DFT results

Q: What does LAK on r²SCAN geometries give for W-doped Zn2SnO4 (P4122) with 6.25% of the Sn sites substituted (7.7×10²⁰ cm⁻³) (neutral dopants in a periodic supercell, undoped r2SCAN lattice parameters, without SOC) (remark: the same calculation in HSE06 missed its lab check; dopant states pin the Fermi level, so the carrier count is an estimate)?
A: The Moss–Burstein shift from rigid-band filling of the pure host to the same electron concentration is 0.827 eV, the rigid-band conductivity effective mass of the pure host at the same free-electron density is 0.381 m0 and the rigid-band unscreened plasma energy of the pristine host at equal electron density is 1.49 eV.

Task: estimate the one-shot HSE06 on r²SCAN+rVV10 orbitals and geometries result for a freestanding (-111)-oriented monoclinic ZrO2 (P21/c) thin film with a thickness of 6 cation layers (bare, with 1 Ta-for-Zr and 1 N-for-O substitutions per 44 Å² cell in the outermost cation layer) (remark: not checked against measurements).
Answer: solution energy for uptake of monoclinic TaON and release of monoclinic ZrO2 0.085 eV per Ta